Simulation summary

Within HISS, a (1 1 0)-oriented titanium dioxide-II surface (7.0 Å film) is found to have an E_vac − E_CBM of 3.95 eV. Experimentally, TiO2 (phase not stated) has an electron affinity of 4.8 eV (single crystal, (110) face, derived from measured work function minus bulk Fermi level depth, UPS and conductivity).
Within GGA-PBEsol, the (0001) surface of AlP3 (R-3m) (9.1 Å film) is found to have an E_vac − E_CBM of 5.16 eV.
The (001) surface of CsTeSe3 (P21/c) (13.1 Å film) was studied in r²SCAN+D3(BJ), where its E_vac − E_CBM equals 3.07 eV.
Within GGA-PBEsol, a two-dimensional crystal of ordered HfS0.5Se1.5 is found to have an E_vac − E_CBM of 5.11 eV.
Within HSE06, the (11-20) facet of scandium indium selenide ScInSe2 (R-3m) (3.9 Å film) is found to have an E_vac − E_CBM of 3.26 eV.
Within GGA-PBEsol, the (010) surface of In2GaAl2As5 (Imm2) (6.2 Å film) is found to have an E_vac − E_CBM of 4.90 eV.
The (010) surface of CdZn3S2Se2 (Cm) (7.9 Å film) was studied in r²SCAN, where its E_vac − E_CBM equals 3.71 eV.
Within r²SCAN+D3(BJ)-ATM, a two-dimensional crystal of As2O3 (arsenic trioxide) (P21) (2 layers) (remark: doubtful) is found to have an E_vac − E_CBM of 2.13 eV.
A sheet of W3Mo2S7Se3 (Cm) (2 layers) was studied in r²SCAN+D3(BJ) (remark: doubtful), where its E_vac − E_CBM equals 3.81 eV.
The (1 0 0) facet of beryllium zinc sulfide BeZnS2 (Pna21) (12.4 Å film) was studied in WC, where its E_vac − E_CBM equals 3.14 eV.
The (1 1 0) facet of cesium rubidium iron fluoride Cs2RbFeF6 (Fm-3m) (13.0 Å film) was studied in LDA, where its E_vac − E_CBM equals 3.95 eV.
a (1 1 0)-oriented B4CO4 surface (I-4) (4.0 Å film) was studied in r²SCAN+D4, where its E_vac − E_CBM equals 3.60 eV.